Computed values

| Formula | Symmetry | System | Functional | Result |
|---|---|---|---|---|
| Ba2SrGe2Si2Se | Ima2 | - | r²SCAN+rVV10 | elastic shear modulus 24 GPa; E 60 GPa |
| SrLa2Ga2ZrN6 | Cc | - | HSE06 | computed direct band gap 3.00 eV; computed band gap with SOC 2.99 eV |
| orthorhombic TiFePt2 | Pmmn, orthorhombic | - | r2SCAN | computed band gap 0.00 eV |
| Re3C2 | P63/mmc | dilute O solute | r2SCAN | solution energy of O on the C site 0.40 eV; solution energy of O on the C site at saturation 2.80 eV; O_C defect relaxation volume ΔV_rel 2.5 Å^3 |